Relaxed structures from a DFT study of Ga on Si's site next to interstitial H in SiGe (F-43m)

They can include metastable forms and reference structures, such as a clean host or a free molecule. Learned potentials proposed many of the starting structures, and made any amorphous part.

A periodic cell (GaGe108HSi107, charge -2), relaxed in HSE06:
217
Lattice="-0.0001 0 -16.6403 16.6402 0 0.0001 0 -16.6402 0" pbc="T T T"
Ge 11.095 -11.096 -16.637
Ge 8.323 -8.321 -16.635
Ge 13.869 -8.322 -16.637
Ge 5.551 -5.548 -16.637
Ge 11.094 -5.55 -16.635
Ge 8.321 -2.778 -16.637
Si 1.386 -15.253 -15.253
Si 6.933 -15.254 -15.253
Si 12.48 -15.261 -15.261
Si 4.159 -12.48 -15.254
Si 9.7 -12.484 -15.257
Si 1.394 -9.707 -15.261
Si 6.924 -9.712 -15.261
Si 4.156 -6.936 -15.259
Si 15.257 -6.926 -15.257
Si 1.387 -4.16 -15.253
Si 12.485 -4.15 -15.261
Si 4.164 -1.39 -15.251
Si 9.709 -1.383 -15.259
Si 15.253 -1.386 -15.253
Si 15.251 -12.478 -15.247
Si 12.477 -9.704 -15.248
Si 9.717 -6.944 -15.24
Si 6.944 -4.171 -15.243
Ge 0 -13.867 -13.864
Ge 5.546 -13.867 -13.866
Ge 11.094 -13.877 -13.879
Ge 2.772 -11.094 -13.865
Ge 8.316 -11.09 -13.881
Ge 13.865 -11.092 -13.856
Ge 0.01 -8.321 -13.879
Ge 5.541 -8.316 -13.875
Ge 2.776 -5.547 -13.867
Ge 13.863 -5.543 -13.881
Ge 0 -2.773 -13.866
Ge 5.552 -2.779 -13.864
Ge 11.089 -2.768 -13.875
Ge 2.775 -0.002 -13.867
Ge 8.32 -0.002 -13.867
Ge 13.867 0.001 -13.864
Ge 11.102 -8.328 -13.842
Ge 8.33 -5.557 -13.848
Si 4.162 -15.257 -12.48
Si 9.707 -15.256 -12.48
Si 15.256 -15.255 -12.474
Si 1.388 -12.483 -12.475
Si 6.934 -12.478 -12.486
Si 12.486 -12.513 -12.485
Si 4.163 -9.709 -12.48
Si 9.696 -9.729 -12.478
Si 15.286 -9.713 -12.485
Si 6.939 -6.964 -12.475
Si 1.389 -6.934 -12.48
Si 12.502 -6.923 -12.478
Si 4.169 -4.168 -12.475
Si 9.737 -4.165 -12.475
Si 15.251 -4.16 -12.486
Si 1.39 -1.389 -12.48
Si 6.941 -1.395 -12.475
Si 12.482 -1.39 -12.48
Ge 2.772 -13.875 -11.093
Ge 8.309 -13.876 -11.093
Ge 13.885 -13.864 -11.08
Ge 11.059 -11.172 -11.128
Ge 5.539 -11.106 -11.088
Ge 16.637 -11.112 -11.08
Ge 2.776 -8.322 -11.091
Ge 8.325 -8.338 -11.095
Ge 13.946 -8.285 -11.128
Ge 5.563 -5.552 -11.091
Ge 11.111 -5.551 -11.095
Ge 0.009 -5.536 -11.093
Ge 2.78 -2.772 -11.094
Ge 8.325 -2.789 -11.091
Ge 13.879 -2.766 -11.088
Ge 0.008 0.002 -11.093
Ge 5.545 -0.007 -11.094
Ge 11.095 -0.002 -11.091
H 11.289 -8.516 -10.947
Si 12.194 -9.421 -9.986
Si 6.928 -15.261 -9.708
Si 1.375 -15.242 -9.704
Si 12.48 -15.249 -9.707
Si 4.153 -12.488 -9.707
Si 9.7 -12.511 -9.699
Si 15.212 -12.438 -9.667
Si 1.383 -9.707 -9.707
Si 6.933 -9.712 -9.728
Si 4.167 -6.935 -9.706
Ga 9.69 -6.917 -9.673
Si 15.285 -6.927 -9.699
Si 1.394 -4.154 -9.708
Si 12.485 -4.159 -9.728
Si 6.913 -4.139 -9.685
Si 4.144 -1.37 -9.704
Si 9.708 -1.394 -9.706
Si 15.261 -1.38 -9.707
Ge 13.728 -10.955 -8.465
Ge 2.76 -16.627 -8.321
Ge 5.549 -13.866 -8.319
Ge 11.106 -13.864 -8.303
Ge 16.623 -13.849 -8.333
Ge 2.772 -11.093 -8.32
Ge 8.332 -11.083 -8.326
Ge 5.561 -8.32 -8.321
Ge 16.637 -8.333 -8.303
Ge 13.856 -5.558 -8.326
Ge 2.775 -5.55 -8.32
Ge 8.281 -5.508 -8.303
Ge -0.001 -2.775 -8.319
Ge 5.525 -2.752 -8.324
Ge 11.093 -2.788 -8.321
Ge 8.323 -0.002 -8.32
Ge 13.866 0.001 -8.32
Ge 11.064 -8.29 -8.229
Si 12.517 -12.434 -6.978
Si 15.207 -9.744 -6.978
Si 4.158 -15.25 -6.933
Si 9.713 -15.256 -6.932
Si 15.25 -15.243 -6.936
Si 1.376 -12.477 -6.936
Si 6.944 -12.474 -6.94
Si 4.166 -9.703 -6.938
Si 9.722 -9.721 -6.902
Si 1.389 -6.94 -6.932
Si 6.926 -6.91 -6.926
Si 12.494 -6.949 -6.902
Si 4.159 -4.159 -6.932
Si 9.683 -4.153 -6.926
Si 15.247 -4.171 -6.94
Si 1.383 -1.384 -6.933
Si 6.932 -1.386 -6.932
Si 12.477 -1.392 -6.938
Ge 16.635 -16.635 -5.551
Ge 2.768 -13.862 -5.551
Ge 13.854 -13.848 -5.566
Ge 5.551 -11.093 -5.55
Ge 16.622 -11.081 -5.566
Ge 8.314 -8.32 -5.552
Ge 11.093 -5.541 -5.552
Ge 5.546 -16.638 -5.548
Ge 8.323 -13.867 -5.547
Ge 11.101 -11.121 -5.541
Ge 2.777 -8.322 -5.544
Ge 13.894 -8.328 -5.541
Ge 0 -5.55 -5.547
Ge 5.534 -5.552 -5.534
Ge 2.771 -2.773 -5.548
Ge 8.325 -2.76 -5.534
Ge 13.866 -2.777 -5.55
Ge 11.095 -0.004 -5.544
Si 1.385 -15.252 -4.163
Si 6.933 -15.252 -4.161
Si 12.484 -15.246 -4.17
Si 4.159 -12.478 -4.165
Si 9.714 -12.489 -4.152
Si 15.251 -12.477 -4.171
Si 1.379 -9.711 -4.17
Si 6.933 -9.702 -4.16
Si 12.482 -9.708 -4.168
Si 9.708 -6.934 -4.166
Si 15.263 -6.94 -4.152
Si 1.385 -4.16 -4.161
Si 6.933 -4.159 -4.161
Si 12.475 -4.16 -4.16
Si 4.16 -1.387 -4.161
Si 15.252 -1.386 -4.165
Si 4.152 -6.933 -4.148
Si 9.706 -1.379 -4.148
Ge 8.319 -16.635 -2.768
Ge 13.865 -16.635 -2.781
Ge 5.546 -13.865 -2.776
Ge 11.095 -13.874 -2.769
Ge 16.636 -13.863 -2.78
Ge 2.768 -11.092 -2.781
Ge 8.322 -11.094 -2.776
Ge 13.866 -11.093 -2.777
Ge 0.008 -8.322 -2.769
Ge 5.547 -8.32 -2.77
Ge 11.095 -8.322 -2.777
Ge 2.769 -5.546 -2.768
Ge 8.322 -5.548 -2.776
Ge 13.867 -5.549 -2.776
Ge -0.002 -2.772 -2.776
Ge 5.547 -2.774 -2.773
Ge 11.094 -2.773 -2.77
Ge 2.772 0.001 -2.775
Si 4.16 -15.254 -1.387
Si 9.707 -15.255 -1.385
Si 15.254 -15.252 -1.39
Si 1.385 -12.48 -1.39
Si 6.933 -12.48 -1.389
Si 12.481 -12.48 -1.387
Si 4.156 -9.709 -1.394
Si 9.709 -9.707 -1.386
Si 15.254 -9.708 -1.387
Si 1.388 -6.934 -1.385
Si 6.938 -6.935 -1.384
Si 12.48 -6.935 -1.385
Si 4.162 -4.161 -1.384
Si 9.708 -4.164 -1.384
Si 15.253 -4.16 -1.389
Si 1.387 -1.387 -1.387
Si 6.934 -1.389 -1.384
Si 12.482 -1.383 -1.394
Ge 2.772 -13.866 -0.001
Ge 8.321 -13.869 -0.003
Ge 13.868 -13.866 0.001
Ge -0.001 -11.095 0.001
Ge 5.54 -11.094 -0.007
Ge 2.776 -8.32 -0.007
Ge 0.003 -5.547 -0.003
Ge 2.775 -2.774 0.001
Ge 13.867 -2.767 -0.007
Ge -0.001 0.001 -0.001
Ge 5.547 -0.001 0.001
Ge 11.094 -0.003 -0.007

A periodic cell (GaGe108HSi107, charge -1, net moment 1 μB), relaxed in HSE06:
217
Lattice="-0.0001 0 -16.6403 16.6402 0 0.0001 0 -16.6402 0" pbc="T T T"
Ge 2.772 -13.866 -16.637
Ge 5.545 -11.092 -16.637
Ge 16.638 -11.09 -16.633
Ge 2.77 -8.318 -16.633
Ge 13.866 -8.32 -16.638
Ge -0.001 -5.547 -16.638
Si 1.384 -15.255 -15.254
Si 6.933 -15.253 -15.255
Si 12.493 -15.258 -15.266
Si 9.718 -12.48 -15.264
Si 15.245 -12.481 -15.258
Si 6.935 -9.704 -15.254
Si 12.481 -9.709 -15.253
Si 4.161 -6.925 -15.258
Si 9.708 -6.937 -15.255
Si 15.255 -6.935 -15.251
Si 1.388 -4.162 -15.253
Si 6.938 -4.174 -15.267
Si 12.481 -4.161 -15.255
Si 4.16 -1.398 -15.264
Si 9.709 -1.389 -15.26
Si 15.257 -1.388 -15.255
Si 4.159 -12.479 -15.249
Si 1.39 -9.71 -15.243
Ge 5.547 -13.868 -13.864
Ge 11.116 -13.87 -13.89
Ge 16.631 -13.863 -13.876
Ge 2.776 -11.097 -13.853
Ge 8.333 -11.097 -13.882
Ge 13.867 -11.093 -13.864
Ge 0.001 -8.321 -13.861
Ge 5.543 -8.311 -13.876
Ge 11.094 -8.323 -13.867
Ge 8.322 -5.552 -13.87
Ge 2.772 -5.547 -13.864
Ge 13.868 -5.548 -13.867
Ge 0.003 -2.774 -13.867
Ge 5.55 -2.796 -13.89
Ge 11.094 -2.774 -13.868
Ge 2.777 -0.013 -13.882
Ge 8.323 -0.003 -13.875
Ge 13.872 -0.002 -13.87
Si 4.14 -15.257 -12.497
Si 9.737 -15.26 -12.511
Si 15.255 -15.255 -12.481
Si 1.383 -12.501 -12.484
Si 6.937 -12.46 -12.497
Si 12.481 -12.482 -12.481
Si 4.181 -9.703 -12.484
Si 9.705 -9.708 -12.481
Si 15.258 -9.712 -12.474
Si 1.392 -6.939 -12.474
Si 6.935 -6.935 -12.481
Si 12.483 -6.937 -12.482
Si 4.162 -4.161 -12.481
Si 9.71 -4.168 -12.484
Si 15.257 -4.163 -12.482
Si 1.388 -1.385 -12.481
Si 6.94 -1.418 -12.512
Si 12.488 -1.39 -12.484
Ge 8.375 -13.849 -11.162
Ge 5.529 -0.055 -11.162
Ge 2.756 -13.894 -11.11
Ge 13.87 -13.866 -11.094
Ge 0.011 -11.094 -11.089
Ge 5.573 -11.076 -11.11
Ge 11.091 -11.096 -11.093
Ge 2.774 -8.331 -11.089
Ge 8.33 -8.311 -11.089
Ge 13.868 -8.322 -11.093
Ge 5.546 -5.55 -11.094
Ge 0.002 -5.548 -11.093
Ge 11.101 -5.548 -11.096
Ge 2.776 -2.771 -11.093
Ge 8.324 -2.782 -11.1
Ge 13.868 -2.781 -11.096
Ge 11.102 -0.004 -11.1
Ge 16.631 -0.01 -11.089
Si 7.177 -15.498 -9.953
Si 1.377 -15.258 -9.722
Si 12.485 -15.257 -9.711
Si 9.702 -12.481 -9.702
Si 15.257 -12.479 -9.706
Ga 4.091 -12.411 -9.749
Si 1.358 -9.678 -9.685
Si 6.938 -9.697 -9.722
Si 12.479 -9.708 -9.707
Si 4.158 -6.937 -9.707
Si 9.715 -6.927 -9.708
Si 15.241 -6.921 -9.706
Si 1.388 -4.159 -9.707
Si 6.936 -4.165 -9.711
Si 12.493 -4.173 -9.711
Si 4.161 -1.382 -9.702
Si 9.746 -1.426 -9.719
Si 15.247 -1.395 -9.708
H 6.302 -14.625 -8.972
Ge 2.776 -16.622 -8.322
Ge 0.007 -13.862 -8.319
Ge 11.096 -13.869 -8.324
Ge 8.302 -11.096 -8.322
Ge 13.868 -11.093 -8.32
Ge 2.725 -11.046 -8.298
Ge 5.542 -8.328 -8.319
Ge 11.09 -8.322 -8.319
Ge 16.615 -8.295 -8.32
Ge 2.773 -5.548 -8.32
Ge 8.321 -5.549 -8.32
Ge 13.865 -5.545 -8.318
Ge 0.002 -2.77 -8.319
Ge 5.549 -2.776 -8.324
Ge 11.118 -2.798 -8.323
Ge 8.389 -0.069 -8.319
Ge 13.869 -0.001 -8.32
Ge 5.279 -13.599 -8.033
Si 9.707 -15.251 -6.936
Si 15.256 -15.249 -6.936
Si 1.373 -12.456 -6.924
Si 12.479 -12.479 -6.934
Si 4.136 -9.694 -6.924
Si 9.698 -9.712 -6.936
Si 15.249 -9.702 -6.93
Si 1.382 -6.929 -6.93
Si 6.929 -6.937 -6.936
Si 12.477 -6.933 -6.933
Si 4.159 -4.159 -6.934
Si 9.709 -4.162 -6.935
Si 15.253 -4.157 -6.933
Si 1.392 -1.378 -6.936
Si 6.93 -1.387 -6.936
Si 12.482 -1.389 -6.935
Si 4.112 -15.265 -6.848
Si 6.945 -12.433 -6.849
Ge 8.32 -2.772 -5.551
Ge 11.092 0 -5.551
Ge -0.001 -16.636 -5.545
Ge 2.729 -13.854 -5.51
Ge 8.329 -13.87 -5.531
Ge 13.866 -13.866 -5.547
Ge 11.09 -11.093 -5.548
Ge 16.624 -11.093 -5.534
Ge 5.534 -11.05 -5.51
Ge 2.773 -8.304 -5.534
Ge 8.316 -8.319 -5.545
Ge 13.862 -8.318 -5.545
Ge 5.546 -5.546 -5.547
Ge 11.092 -5.547 -5.547
Ge 16.638 -5.542 -5.545
Ge 2.773 -2.77 -5.548
Ge 13.867 -2.772 -5.547
Ge 5.55 -0.009 -5.531
Si 6.933 -15.253 -4.153
Si 12.478 -15.254 -4.163
Si 4.153 -12.473 -4.152
Si 9.712 -12.48 -4.152
Si 1.383 -9.703 -4.158
Si 12.475 -9.705 -4.159
Si 4.156 -6.921 -4.15
Si 9.705 -6.933 -4.162
Si 15.252 -6.932 -4.16
Si 1.385 -4.155 -4.16
Si 6.933 -4.158 -4.163
Si 12.48 -4.16 -4.162
Si 4.16 -1.392 -4.152
Si 9.705 -1.385 -4.164
Si 15.253 -1.385 -4.162
Si 1.359 -15.249 -4.132
Si 15.241 -12.476 -4.15
Si 6.928 -9.679 -4.132
Ge 2.77 -16.638 -2.771
Ge 5.542 -13.863 -2.77
Ge 11.096 -13.867 -2.77
Ge 16.621 -13.862 -2.755
Ge 2.768 -11.088 -2.765
Ge 8.318 -11.09 -2.771
Ge 13.859 -11.09 -2.769
Ge 5.541 -8.301 -2.755
Ge 11.09 -8.318 -2.774
Ge 16.638 -8.318 -2.771
Ge 2.77 -5.539 -2.769
Ge 8.319 -5.546 -2.776
Ge 13.866 -5.546 -2.773
Ge 5.547 -2.776 -2.77
Ge 11.093 -2.773 -2.777
Ge 16.638 -2.77 -2.774
Ge 8.321 -0.001 -2.771
Ge 13.866 0.001 -2.776
Si 4.158 -15.253 -1.384
Si 9.708 -15.254 -1.386
Si 15.246 -15.254 -1.381
Si 1.382 -12.477 -1.38
Si 6.932 -12.478 -1.384
Si 12.479 -12.48 -1.387
Si 4.157 -9.702 -1.38
Si 9.707 -9.706 -1.387
Si 15.253 -9.706 -1.384
Si 1.386 -6.932 -1.384
Si 6.934 -6.926 -1.381
Si 12.48 -6.934 -1.387
Si 4.16 -4.159 -1.387
Si 9.708 -4.161 -1.39
Si 15.254 -4.16 -1.387
Si 1.386 -1.387 -1.387
Si 6.934 -1.388 -1.386
Si 12.481 -1.388 -1.39
Ge 8.321 -13.867 -0.001
Ge 13.865 -13.866 -0.005
Ge 11.097 -11.092 -0.004
Ge 8.32 -8.319 -0.001
Ge 5.546 -5.545 -0.006
Ge 11.093 -5.547 -0.001
Ge 2.772 -2.777 -0.005
Ge 8.322 -2.777 -0.003
Ge 13.867 -2.773 -0.001
Ge -0.001 0 -0.001
Ge 5.546 -0.001 -0.001
Ge 11.097 -0.002 -0.003

A periodic cell (GaGe108HSi107), relaxed in HSE06:
217
Lattice="-0.0001 0 -16.6403 16.6402 0 0.0001 0 -16.6402 0" pbc="T T T"
Si 1.384 -15.259 -15.258
Si 6.936 -15.253 -15.254
Si 12.479 -15.254 -15.255
Si 4.164 -12.51 -15.282
Si 9.705 -12.48 -15.254
Si 15.251 -12.482 -15.256
Si 1.383 -9.711 -15.264
Si 6.934 -9.708 -15.256
Si 12.476 -9.708 -15.256
Si 4.16 -6.934 -15.262
Si 9.716 -6.933 -15.264
Si 15.241 -6.932 -15.266
Si 1.388 -4.158 -15.254
Si 6.935 -4.158 -15.256
Si 12.481 -4.159 -15.254
Si 4.161 -1.375 -15.265
Si 9.708 -1.387 -15.253
Si 15.253 -1.389 -15.254
Ge 5.548 -13.869 -13.867
Ge 11.092 -13.867 -13.869
Ge 16.633 -13.877 -13.874
Ge 2.763 -11.143 -13.916
Ge 8.32 -11.092 -13.866
Ge 13.861 -11.097 -13.872
Ge 5.548 -8.313 -13.872
Ge 11.092 -8.32 -13.868
Ge 16.619 -8.324 -13.888
Ge 2.79 -5.537 -13.873
Ge 8.332 -5.549 -13.882
Ge 13.866 -5.546 -13.866
Ge 0.001 -2.773 -13.866
Ge 5.548 -2.755 -13.884
Ge 11.094 -2.774 -13.868
Ge 2.773 0 -13.87
Ge 8.322 0.002 -13.868
Ge 13.864 -0.004 -13.87
Si 4.172 -9.782 -12.554
Si 4.161 -15.256 -12.482
Si 9.707 -15.253 -12.481
Si 15.249 -15.259 -12.483
Si 1.38 -12.496 -12.487
Si 6.934 -12.479 -12.479
Si 12.476 -12.482 -12.482
Si 9.705 -9.705 -12.479
Si 15.243 -9.711 -12.484
Si 1.345 -6.902 -12.522
Si 6.952 -6.927 -12.494
Si 12.478 -6.933 -12.481
Si 9.707 -4.159 -12.482
Si 15.253 -4.158 -12.479
Si 4.172 -4.133 -12.495
Si 1.388 -1.386 -12.479
Si 6.937 -1.383 -12.482
Si 12.479 -1.388 -12.481
Ge 2.56 -8.551 -11.307
Ge 5.613 -5.478 -11.157
Ge 11.098 -16.635 -11.095
Ge 2.771 -13.873 -11.096
Ge 8.321 -13.868 -11.093
Ge 13.851 -13.882 -11.098
Ge 5.548 -11.096 -11.083
Ge 11.092 -11.095 -11.094
Ge 16.591 -11.143 -11.104
Ge 8.32 -8.317 -11.091
Ge 13.861 -8.322 -11.095
Ge 11.092 -5.546 -11.093
Ge 16.635 -5.537 -11.077
Ge 2.776 -2.771 -11.091
Ge 13.865 -2.771 -11.092
Ge 8.347 -2.747 -11.093
Ge 5.548 0 -11.094
Ge 16.638 0 -11.094
H 3.559 -7.871 -10.307
Si 1.385 -15.256 -9.706
Si 6.934 -15.254 -9.707
Si 12.474 -15.256 -9.705
Si 4.158 -12.488 -9.709
Si 9.714 -12.487 -9.706
Si 15.225 -12.51 -9.703
Si 1.313 -9.782 -9.695
Si 6.947 -9.711 -9.696
Si 12.477 -9.708 -9.706
Si 9.707 -6.931 -9.704
Si 15.245 -6.934 -9.707
Si 12.479 -4.159 -9.707
Si 1.372 -4.133 -9.695
Si 6.965 -4.129 -9.722
Si 4.162 -1.385 -9.705
Si 9.722 -1.372 -9.704
Si 15.242 -1.376 -9.705
Ga 4.416 -6.658 -9.451
Ge 13.861 -16.634 -8.318
Ge 0 -13.87 -8.319
Ge 5.548 -13.868 -8.319
Ge 11.095 -13.87 -8.319
Ge 2.783 -11.096 -8.319
Ge 8.33 -11.104 -8.323
Ge 13.863 -11.095 -8.32
Ge 11.092 -8.32 -8.319
Ge 16.635 -8.313 -8.318
Ge 2.71 -5.478 -8.254
Ge 8.318 -5.545 -8.319
Ge 13.864 -5.544 -8.318
Ge 5.546 -2.778 -8.321
Ge 11.096 -2.771 -8.318
Ge 16.623 -2.755 -8.319
Ge 2.773 0 -8.319
Ge 8.321 0.001 -8.319
Ge 5.622 -8.357 -8.245
Si 4.16 -15.254 -6.933
Si 9.706 -15.253 -6.932
Si 15.253 -15.254 -6.931
Si 1.388 -12.479 -6.933
Si 6.934 -12.48 -6.933
Si 12.479 -12.482 -6.931
Si 4.171 -9.711 -6.92
Si 9.708 -9.708 -6.931
Si 15.252 -9.708 -6.933
Si 1.373 -6.927 -6.915
Si 6.977 -6.943 -6.89
Si 12.479 -6.933 -6.932
Si 9.707 -4.16 -6.934
Si 15.252 -4.158 -6.932
Si 4.145 -4.129 -6.902
Si 1.385 -1.383 -6.93
Si 6.932 -1.388 -6.935
Si 12.481 -1.385 -6.931
Ge 2.774 -13.868 -5.546
Ge 8.32 -13.866 -5.547
Ge 13.866 -13.867 -5.546
Ge 0.001 -11.092 -5.547
Ge 5.544 -11.104 -5.537
Ge 11.093 -11.095 -5.546
Ge 2.776 -8.317 -5.547
Ge 8.355 -8.319 -5.512
Ge 13.865 -8.32 -5.545
Ge 5.548 -5.545 -5.549
Ge 11.096 -5.544 -5.544
Ge 16.625 -5.549 -5.535
Ge 8.32 -2.773 -5.547
Ge 13.867 -2.772 -5.545
Ge 2.774 -2.747 -5.52
Ge -0.001 0.002 -5.545
Ge 5.548 0.001 -5.546
Ge 11.093 0 -5.546
Si 1.386 -15.253 -4.16
Si 6.935 -15.253 -4.161
Si 12.48 -15.254 -4.16
Si 4.161 -12.487 -4.153
Si 9.707 -12.48 -4.16
Si 15.253 -12.48 -4.162
Si 1.388 -9.705 -4.162
Si 6.936 -9.708 -4.159
Si 12.48 -9.708 -4.16
Si 4.163 -6.931 -4.16
Si 15.244 -6.933 -4.151
Si 1.385 -4.159 -4.16
Si 6.933 -4.16 -4.16
Si 12.481 -4.158 -4.159
Si 9.706 -1.387 -4.16
Si 15.254 -1.387 -4.159
Si 9.729 -6.93 -4.138
Si 4.163 -1.372 -4.145
Ge 2.772 -16.635 -2.769
Ge 5.548 -13.87 -2.772
Ge 11.093 -13.867 -2.774
Ge 16.638 -13.867 -2.775
Ge 2.773 -11.095 -2.775
Ge 8.32 -11.095 -2.773
Ge 13.866 -11.095 -2.776
Ge -0.001 -8.32 -2.774
Ge 5.548 -8.32 -2.775
Ge 11.105 -8.322 -2.762
Ge 2.773 -5.546 -2.775
Ge 8.323 -5.544 -2.771
Ge 13.863 -5.546 -2.769
Ge -0.001 -2.774 -2.773
Ge 5.549 -2.771 -2.771
Ge 11.093 -2.772 -2.774
Ge 8.321 0 -2.774
Ge 13.866 0 -2.774
Si 4.162 -15.256 -1.392
Si 9.707 -15.254 -1.387
Si 15.253 -15.254 -1.388
Si 1.385 -12.482 -1.39
Si 6.936 -12.482 -1.388
Si 12.479 -12.481 -1.388
Si 4.161 -9.708 -1.39
Si 9.707 -9.708 -1.387
Si 15.251 -9.708 -1.39
Si 1.386 -6.933 -1.389
Si 6.935 -6.933 -1.388
Si 12.484 -6.932 -1.383
Si 4.16 -4.159 -1.388
Si 9.708 -4.158 -1.386
Si 15.253 -4.159 -1.386
Si 1.386 -1.388 -1.388
Si 6.936 -1.385 -1.386
Si 12.48 -1.387 -1.387
Ge 5.549 -16.634 -0.006
Ge 2.769 -13.882 -0.016
Ge 8.321 -13.867 0
Ge 13.865 -13.869 -0.002
Ge 5.547 -11.095 -0.004
Ge 11.091 -11.095 -0.001
Ge 16.635 -11.097 -0.006
Ge 2.772 -8.322 -0.005
Ge 8.322 -8.32 -0.002
Ge 13.863 -8.324 -0.004
Ge 0.001 -5.546 -0.001
Ge 5.549 -5.544 -0.003
Ge 11.098 -5.546 -0.004
Ge 2.775 -2.771 -0.002
Ge 8.322 -2.772 0
Ge 13.867 -2.774 0
Ge 11.093 0 -0.001
Ge 16.638 -0.004 -0.002
